HSEsol run on ordered PbSe0.2Te0.8 (R-3m), (11-20) slab, 9.0 Å slab finished: calculated band-gap energy = 1.29 eV
DFT (PBEsol) run on Mg3P2 (P-3m1), (11-20) surface, 10.3 Å film finished: electron affinity = 3.59 eV
DFT (PBEsol) run on HfZr2TiN4 (P2/m), W substituting for Zr (site 2 of 2), 1 in 8 finished: substitution energy = 3.45 eV
PW91 run on B1 InN, (001) slab, 9.3 Å slab (remark: doubtful) finished: DOS within ~0.2 eV of EF = 0.129 states/eV per atom
PET-OMAD-S (machine-learned potential) run on ordered Ge0.5Si0.5O2 (Pmn2_1), (100) slab, 8.3 Å slab finished: surface energy = 2.22 J/m2
PET-OMat-S (machine-learned potential) run on InGa2Bi3 (I-4m2), (100) surface, 4.6 Å film finished: surface energy = 0.25 J/m2
hybrid DFT (HSE06) run on cuprite Cu2O, neutral F in an interstitial position, calculated in a cell of 24 atoms finished: calculated ε(lowest unoccupied) − ε(highest occupied) = 0.000 eV, largest atomic spin magnetic moment = 0.174 μB
vdW-DF-cx run on IrPtSi2 (Pmn2_1) finished: DOS within ~0.4 eV of EF = 0.149 states/eV per atom
DFT-LDA run on Ga5InN6 (P3m1), neutral N monovacancy (site 1 of 6), calculated in a cell of 36 atoms finished: calculated widest band gap in the vicinity of the Fermi level = 0.865 eV, calculated ε(lowest unoccupied) − ε(highest occupied) = 0.000 eV
HSE06@PBE run on HfSSe (P3m1), 2D form, 3 monolayers finished: calculated band-gap energy = 1.44 eV
DFT (PBE) run on Sn3Ge3N8 (P-6), neutral Ge-on-Sn antisite, 28-atom cell, from the pure elements finished: E_f = -0.81 eV
PW91 run on ordered Hf0.625Zr0.375Si (C2) (remark: doubtful: it includes the strain energy of another functional's geometry) finished: ΔEf = -0.84 eV atom⁻¹
DFT-LDA run on wurtzite MgTe, (10-10) slab, 12.0 Å slab finished: ionization energy = 6.15 eV
rev-vdW-DF2 run on LiMgAs (P4/nmm), (100) surface, 9.8 Å film finished: E_vac − EF = 3.98 eV
revPBE+D3 run on AlBP2 (P-4m2) finished: Voigt–Reuss–Hill shear modulus = 78.33 GPa, Young's modulus E in the Hill approximation = 190.9 GPa, ν_VRH = 0.219, polycrystalline longitudinal sound velocity = 9.126 km s⁻¹, aggregate shear-wave velocity VS = 5.476 km s⁻¹, Debye characteristic temperature from elastic data = 718.0 K
DFT (PBEsol) run on ordered Mg0.125Zn0.875O (Amm2), Al dopant on a Zn site (site 3 of 4), 1-in-14 replacement finished: substitution energy = -2.85 eV
DFT (r2SCAN) run on BPTa2 (R-3m) finished: lattice parameter a = 3.360 Å, unit cell dimension c = 17.32 Å
DFT (PBEsol) run on ordered Hf0.5Zr0.5O2 (Pc), (010) slab, 15.1 Å slab finished: mean nearest-neighbor separation = 2.061 Å, z_max − z_min of the slab's atomic positions = 14.31 Å, shortest interatomic distance d_min = 1.955 Å
Stillinger-Weber (force field) run on ordered Zn0.25Cd0.75Te0.25Se0.5S0.25 (Cm) finished: aggregate shear-wave velocity VS = 2.345 km s⁻¹, Debye characteristic temperature from elastic data = 258.8 K
r2SCAN+rVV10 run on ordered Hf0.5Zr0.5S2 (P2/m), 2D form, 2 monolayers finished: ionization energy = 6.68 eV
PET-OMat-S (machine-learned potential) run on AuGe8Pt (C222) finished: K0 = 73 GPa
optB88-vdW run on Ta2O5 (Cmmm), (110) surface, 3.7 Å film finished: surface energy = 0.80 J/m2
DFT (PBE) run on TiNiSi (F-43m), (110) surface, 5.9 Å film finished: E_vac − EF = 4.16 eV
PET-OMat-S (machine-learned potential) run on ordered Hf0.5Zr0.5N (P-3m1), neutral N monovacancy (next to 3 Hf and 3 Zr), 32-atom supercell, referenced to the pure elements finished: E_f = 3.46 eV
DFT (r2SCAN) run on Ge2PdPt (Pmc2_1), (010) slab, 12.3 Å slab finished: E_vac − EF = 4.74 eV
r2SCAN+rVV10 run on In (I4/mmm) finished: DOS within ~0.4 eV of EF = 0.430 states/eV per atom
WC run on Ag3Li (Fm-3m) finished: calculated band-gap energy = 0.00 eV
PBEsol+D3 run on AlB2N3 (I-4m2), (100) slab, 4.1 Å slab finished: ionization energy = 5.34 eV
PBE+D3(BJ) run on BiF2N2Sb (C2/c), neutral Sb monovacancy, 24-atom supercell, referenced to the pure elements finished: E_f = 7.77 eV
DFT (PBE) run on CuNiPtZn (Pmm2) finished: lattice parameter a = 2.695 Å, cell parameter along the b axis = 3.670 Å, unit cell dimension c = 5.308 Å, D_calc = 12.10 g cm⁻³, mean nearest-neighbor separation = 2.597 Å, shortest interatomic distance d_min = 2.579 Å
DFT (PBE) run on AgKS4Sb2 (C2) finished: electron effective mass = 0.39 m0
DFT (PBEsol) run on ordered Hf0.25Zr0.75N (R-3m), neutral Zr-on-Hf antisite defect, calculated in a cell of 32 atoms finished: mean outward NN displacement Δr around the defect = 0.031 Å, maximum host-atom displacement = 0.031 Å